First-principles data

Formula, Case, Method, Remark, Thermochemical threshold E_th(0 K) [eV]
electron-impact cracking of Ti(O)H₂ gas to Ti(O)H⁺ + H + 2e⁻, -, PBE0-D3(BJ)//ωB97X-D3(BJ), not checked against measurements, 10.24
gas-phase dissociative electron attachment e⁻ + SnCl3(NHMe) → SnCl2(NHMe)⁻ + Cl, -, ωB97M-V//ωB97X-D3(BJ), not checked against measurements, 0.20
gas-phase dissociative ionization e⁻ + GaMe(iPr) → Ga(iPr)⁺ + CH3 + 2 e⁻, -, CCSD(T)//ωB97X-D3(BJ), not checked against measurements, 8.58
gas-phase dissociative ionization e⁻ + VCl3(OEt) → VCl3 + OEt⁺ (rearranged) + 2 e⁻, -, PBE0-D3(BJ)//ωB97X-D3(BJ), not checked against measurements, 9.54
the gas-phase dissociative electron attachment e⁻ + ZnCl2(PMe3) → ZnCl2⁻ + PMe3, -, ωB97M-V//ωB97X-D3(BJ), not checked against measurements, -0.09
gas-phase dissociative ionization e⁻ + HfCl4(NHMe2) → HfCl3(NHMe2) + Cl⁺ + 2 e⁻, -, PBE0-D3(BJ)//ωB97X-D3(BJ), not checked against measurements, 18.03
gas-phase dissociative electron attachment e⁻ + Si(OH)3(OMe) → Si(OH)3 + OCH3⁻, -, CCSD(T)//ωB97X-D3(BJ), not checked against measurements, 3.86
gas-phase dissociative ionization e⁻ + SiCl2(NEtMe) → SiCl(NEtMe) + Cl⁺ + 2 e⁻, -, CCSD(T)//ωB97X-D3(BJ), not checked against measurements, 15.51
reaction CBr₂I₂(g) + e⁻ → CBrI₂⁻(g) + Br(g), -, PBE0-D3(BJ)//ωB97X-D3(BJ), not checked against measurements, -0.16
formation of the YFCl⁺/Cl⁻ ion pair in electron collisions with free YFCl₂ molecules, -, B2GP-PLYP-D3(BJ)//ωB97X-D3(BJ), not checked against measurements, 8.30
gas-phase dissociative electron attachment e⁻ + Hf(NMe2)(OH)2 → Hf(NMe2)(OH) + OH⁻, -, ωB97M-V//ωB97X-D3(BJ), not checked against measurements, 3.70
SnH₂(CF₃) + H⁺ + 2e⁻ channel in the electron ionization of gas-phase SnH₃(CF₃), -, CCSD(T)//ωB97X-D3(BJ), not checked against measurements, 16.84
the gas-phase ion-pair formation e⁻ + GeCl2(SMe2) → GeCl(SMe2)⁺ + Cl⁻ + e⁻, -, ωB97M-V//ωB97X-D3(BJ), not checked against measurements, 6.71
the gas-phase dissociative electron attachment e⁻ + GeH3(OMe) → GeH3⁻ + OCH3, -, r2SCAN-D4//ωB97X-D3(BJ), not checked against measurements, 1.85
gas-phase DEA channel Rh(NH₂)₂ + e⁻ → Rh(NH₂)⁻ + NH₂, -, PBE0-D3(BJ)//ωB97X-D3(BJ), not checked against measurements, 2.09
the gas-phase dissociative ionization e⁻ + AuF → Au⁺ + F + 2 e⁻, -, r2SCAN-D4//ωB97X-D3(BJ), not checked against measurements, 12.75
the gas-phase dissociative electron attachment e⁻ + SnOI2 → SnOI⁻ + I, -, ωB97M-V//ωB97X-D3(BJ), not checked against measurements, -1.66
reaction SnBr₃(g) + e⁻ → SnBr₂⁻(g) + Br(g), -, r2SCAN-D4//ωB97X-D3(BJ), not checked against measurements, -0.13
the gas-phase dissociative ionization e⁻ + In(allyl)Me2 → In(allyl)Me⁺ + CH3 + 2 e⁻, -, CCSD(T)//ωB97X-D3(BJ), not checked against measurements, 8.57
RuH(CO)⁻ formation from gaseous RuH(CO)₂ by electron-induced dipolar dissociation with loss of CO⁺, -, ωB97M-V//ωB97X-D3(BJ), not checked against measurements; a ground state's spin is unsure, 14.74
gas-phase ion-pair formation e⁻ + Me2SO2 → CH3SO2CH2⁺ (rearranged) + H⁻ + e⁻, parent molecule: dimethyl sulfone, r2SCAN-D4//ωB97X-D3(BJ), not checked against measurements, 11.15
electron-impact cracking of WF₂(NH₂) gas to WF(NH₂)⁺ + F + 2e⁻, -, B2GP-PLYP-D3(BJ)//ωB97X-D3(BJ), not checked against measurements; a ground state's spin is unsure, 13.24
reaction ReO₂F₂(g) + e⁻ → ReOF₂⁻(g) + O(g), -, PBE0-D3(BJ)//ωB97X-D3(BJ), not checked against measurements; a ground state's spin is unsure, 4.02
gas-phase dissociative ionization e⁻ + BCl(OtBu) → B(OtBu) + Cl⁺ + 2 e⁻, -, B2GP-PLYP-D3(BJ)//ωB97X-D3(BJ), not checked against measurements, 16.02